Calculated properties

Formula & System & Method & Remark & Result \\
\hline
gaseous GeH2(NMe3) & name: dihydrido(trimethylamine)germanium & ωB97X-D3(BJ) & - & Ge-H distance (center to ligand) 1.596 Å; Ge-N distance 2.148 Å; H-Ge-H angle 93 degrees; H-Ge-N angle 88 degrees \\
gaseous GeHI2⁻ & singlet, anion of: diiodogermyl radical & ωB97X-D3(BJ) & - & Ge-H distance 1.593 Å; Ge-I distance (center to ligand) 2.662 Å; smallest H-Ge-I angle 91 degrees; largest H-Ge-I angle 92 degrees; I-Ge-I angle 99 degrees \\
gaseous GeH(GeH3)⁻ & doublet, anion of: (germyl)hydridogermanium & ωB97X-D3(BJ) & - & Ge-H distance (center to ligand) 1.609 Å; Ge-Ge distance 2.461 Å; Ge-Ge-H angle (at the central atom) 90 degrees \\
gaseous GeH(NMe2)2⁻ & singlet, anion of: bis(dimethylamido)hydridogermanium & ωB97X-D3(BJ) & - & Ge-H distance (center to ligand) 1.616 Å; Ge-N distance (center to ligand) 1.949 Å; H-Ge-N angle 93 degrees; N-Ge-N angle 104 degrees \\
transition state in the aqueous oxidation of the Ge-H bond of Ge(SiH3)(OH)2-H (a cluster model of SiGe) by H2O2 & 3 further explicit waters, etchant at 1 mol/L, one-step oxidation; at this point: Ge-O forms, H-O forms, Ge-H breaks, O-O breaks and 4 H transfers & B3LYP-D4/C-PCM & - & Ge-H distance (bond to the leaving group) 1.681 Å; magnitude of the imaginary frequency 928 cm-1; Ge-O distance (forming bond) 2.907 Å; angle between the forming bond and the bond to the leaving group 13 degrees \\
GeH4 + N2H4 → GeH3NHNH2 + H2 TS (protolysis, gas phase) & on the singlet potential energy surface & ωB97X-D3(BJ) & - & Ge-H distance (breaking bond) 2.07 Å; Ge-H Mayer bond order (breaking bond) 0.44; H-N distance (breaking bond) 1.18 Å; H-N Mayer bond order (breaking bond) 0.53; Ge-N distance (forming bond) 1.99 Å; Ge-N Mayer bond order (forming bond) 0.69 \\
gaseous GeH2(NH2) & name: amidodihydridogermanium & ωB97X-D3(BJ) & - & Ge-H distance (center to ligand) 1.547 Å; Ge-N distance 1.841 Å; H-Ge-H angle 111 degrees; H-Ge-N angle 106 degrees \\
gaseous GeH(OH)3 & name: trihydroxygermane & ωB97X-D3(BJ) & - & Ge-H distance (center to ligand) 1.523 Å; Ge-O distance (center to ligand) 1.767 Å; smallest H-Ge-O angle 106 degrees; largest H-Ge-O angle 114 degrees; smallest O-Ge-O angle 103 degrees; largest O-Ge-O angle 111 degrees \\
transition state in the aqueous cleavage of the Ge-H bond of GeH(SiH3)2-H (a cluster model of SiGe) by HF2⁻ & 3 further explicit waters, etchant at 1 mol/L, direct path with no adduct; at this point: 2 Ge-F bonds form, Ge-H breaks and H transfer & B3LYP-D4/C-PCM & - & Ge-H distance (bond to the leaving group) 1.939 Å; magnitude of the imaginary frequency 481 cm-1 \\
first transition state in the aqueous cleavage of the Ge-H bond of Ge(GeH3)(OH)2-H (a cluster model of germanium) by HF2⁻ & 3 further explicit waters, etchant at 1 mol/L, associative path; at this point: Ge-F forms & B3LYP-D4/C-PCM & - & Ge-H distance (bond to the leaving group) 1.540 Å; magnitude of the imaginary frequency 54 cm-1; Ge-F distance (forming bond) 2.618 Å; angle between the forming bond and the bond to the leaving group 82 degrees \\
aqueous-phase Ge(GeH3)2F-H & prior to attack on the bond marked by the dash & B3LYP-D4/C-PCM & - & Ge-H distance (bond to the leaving group) 1.546 Å \\
second intermediate in the aqueous cleavage of the Ge-H bond of Ge(SiH3)(OH)2-H (a cluster model of SiGe) by F⁻ & 3 further explicit waters, etchant at 1 mol/L, associative path; at this point: with the bond broken and a new group on the center & B3LYP-D4/C-PCM & - & Ge-H distance (bond to the leaving group) 3.517 Å; Ge-F distance (new bond) 1.824 Å; angle between the new bond and the bond to the leaving group 86 degrees \\
second transition state in the aqueous oxidation of the Ge-H bond of Ge(OH)3-H by HO2⁻ & 3 further explicit waters, etchant at 1 mol/L, multistep oxidation; at this point: H-O forms, Ge-H breaks and O-O breaks & B3LYP-D4/C-PCM & - & Ge-H distance (bond to the leaving group) 1.653 Å; magnitude of the imaginary frequency 860 cm-1 \\
gaseous GeHI3⁻ & doublet, anion of: triiodogermane & ωB97X-D3(BJ) & - & Ge-H distance 1.556 Å; Ge-I distance (center to ligand) 2.671 Å; H-Ge-I angle 97 degrees; smallest I-Ge-I angle 118 degrees; largest I-Ge-I angle 119 degrees \\
gaseous GeH3Ph & name: phenylgermane & ωB97X-D3(BJ) & - & Ge-H distance (center to ligand) 1.538 Å; Ge-C distance (center to ligand) 1.942 Å; smallest C-Ge-H angle 109 degrees; largest C-Ge-H angle 111 degrees; smallest H-Ge-H angle 108 degrees; largest H-Ge-H angle 109 degrees \\
gaseous GeH(OMe)2 & name: hydridodimethoxogermanium & ωB97X-D3(BJ) & - & Ge-H distance (center to ligand) 1.562 Å; shortest Ge-O distance (center to ligand) 1.771 Å; longest Ge-O distance (center to ligand) 1.786 Å; smallest H-Ge-O angle 105 degrees; largest H-Ge-O angle 109 degrees; O-Ge-O angle 104 degrees \\
third transition state in the aqueous cleavage of the Ge-H bond of Ge(SiH3)(OH)2-H (a cluster model of SiGe) by F⁻ & 3 further explicit waters, etchant at 1 mol/L, associative path; at this point: H transfer & B3LYP-D4/C-PCM & - & Ge-H distance (bond to the leaving group) 3.438 Å; magnitude of the imaginary frequency 1029 cm-1 \\
gaseous GeH2(OMe2) & - & PBE0-D3(BJ) & - & Ge-H distance (centre to ligand) 1.599 Å; Ge-O distance (centre to ligand) 2.166 Å; intrinsic atomic orbital charge on the central Ge 0.07 e; Bader charge on the central Ge 0.80 e \\
gaseous GeH2(OH)2 & name: dihydroxygermane & ωB97X-D3(BJ) & - & Ge-H distance (center to ligand) 1.530 Å; Ge-O distance (center to ligand) 1.777 Å; H-Ge-H angle 116 degrees; smallest H-Ge-O angle 104 degrees; largest H-Ge-O angle 112 degrees; O-Ge-O angle 110 degrees \\
transition state in the aqueous oxidation of the Ge-H bond of Ge(SiH3)(OH)2-H (a cluster model of SiGe) by HO2⁻ & 3 further explicit waters, etchant at 1 mol/L, one-step oxidation; at this point: Ge-O forms, H-O forms, Ge-H breaks and O-O breaks & B3LYP-D4/C-PCM & - & Ge-H distance (bond to the leaving group) 1.641 Å; magnitude of the imaginary frequency 749 cm-1; Ge-O distance (forming bond) 2.015 Å; angle between the forming bond and the bond to the leaving group 52 degrees \\
the transition state in the aqueous oxidation of the Ge-H bond of GeH(GeH3)2-H (a cluster model of germanium) by H2O2 & no further explicit waters, etchant at 1 mol/L, one-step oxidation; at this point: Ge-O forms, H-O forms, Ge-H breaks, O-O breaks and H transfer & B3LYP-D4/C-PCM & a closed shell was kept, though an open one is lower & Ge-H distance (bond to the leaving group) 1.683 Å; magnitude of the imaginary frequency 869 cm-1; Ge-O distance (forming bond) 2.968 Å; angle between the forming bond and the bond to the leaving group 7 degrees \\
gaseous GeH2(C2H4)⁺ & doublet, cation of: (ethylene)dihydridogermanium & ωB97X-D3(BJ) & - & Ge-H distance (center to ligand) 1.510 Å; shortest Ge-C distance (center to ligand) 2.080 Å; longest Ge-C distance (center to ligand) 2.086 Å; C2H4-Ge-H angle 116 degrees; H-Ge-H angle 127 degrees \\
the second intermediate in the aqueous cleavage of the Ge-H bond of Ge(GeH3)(OH)2-H (a cluster model of germanium) by OH⁻ & 3 further explicit waters, etchant at 1 mol/L, associative path; at this point: with the bond broken and a new group on the center & B3LYP-D4/C-PCM & - & Ge-H distance (bond to the leaving group) 3.553 Å \\
transition state in the aqueous cleavage of the Ge-H bond of Ge(GeH3)3-H (a cluster model of germanium) by F⁻ & 3 further explicit waters, etchant at 1 mol/L, direct path with no adduct; at this point: Ge-F forms, Ge-H breaks and H transfer & B3LYP-D4/C-PCM & - & Ge-H distance (bond to the leaving group) 2.111 Å; magnitude of the imaginary frequency 510 cm-1; Ge-F distance (forming bond) 1.914 Å; angle between the forming bond and the bond to the leaving group 177 degrees \\
the fourth intermediate in the aqueous oxidation of the Ge-H bond of GeF3-H by HO2⁻ & 3 further explicit waters, etchant at 1 mol/L, multistep oxidation; at this point: adduct & B3LYP-D4/C-PCM & - & Ge-H distance (bond to the leaving group) 1.547 Å \\
gaseous GeH2(OH)⁻ & singlet, anion of: dihydrido(hydroxo)germanium & ωB97X-D3(BJ) & - & Ge-H distance (center to ligand) 1.630 Å; Ge-O distance 1.901 Å; H-Ge-H angle 91 degrees; H-Ge-O angle 97 degrees \\
gaseous GeH(NH2)2⁺ & singlet, cation of: diamidohydridogermanium & ωB97X-D3(BJ) & - & Ge-H distance (center to ligand) 1.507 Å; Ge-N distance (center to ligand) 1.738 Å; H-Ge-N angle 121 degrees; N-Ge-N angle 119 degrees \\
second transition state in the aqueous cleavage of the Ge-H bond of GeH(GeH3)2-H (a cluster model of germanium) by NH3 & 3 further explicit waters, etchant at 1 mol/L, direct path with no adduct; at this point: 2 H transfers & B3LYP-D4/C-PCM & - & Ge-H distance (bond to the leaving group) 3.768 Å; magnitude of the imaginary frequency 1359 cm-1 \\
first transition state in the aqueous oxidation of the Ge-H bond of GeH(GeH3)F-H (a cluster model of germanium) by HO2⁻ & 3 further explicit waters, etchant at 1 mol/L, multistep oxidation; at this point: Ge-O forms and 2 H transfers & B3LYP-D4/C-PCM & - & Ge-H distance (bond to the leaving group) 1.535 Å; magnitude of the imaginary frequency 738 cm-1; Ge-O distance (forming bond) 2.486 Å; angle between the forming bond and the bond to the leaving group 80 degrees \\
second transition state in the aqueous oxidation of the Ge-H bond of GeH(SiH3)(OH)-H (a cluster model of SiGe) by HO2⁻ & 3 further explicit waters, etchant at 1 mol/L, multistep oxidation; at this point: H-O forms, Ge-H breaks and O-O breaks & B3LYP-D4/C-PCM & - & Ge-H distance (bond to the leaving group) 1.651 Å; magnitude of the imaginary frequency 860 cm-1 \\
transition state in the aqueous oxidation of the Ge-H bond of GeH3-H by HO2⁻ & 3 further explicit waters, etchant at 1 mol/L, one-step oxidation; at this point: Ge-O forms, H-O forms, Ge-H breaks, O-O breaks and H transfer & B3LYP-D4/C-PCM & - & Ge-H distance (bond to the leaving group) 1.656 Å; magnitude of the imaginary frequency 780 cm-1; Ge-O distance (forming bond) 2.747 Å; angle between the forming bond and the bond to the leaving group 18 degrees \\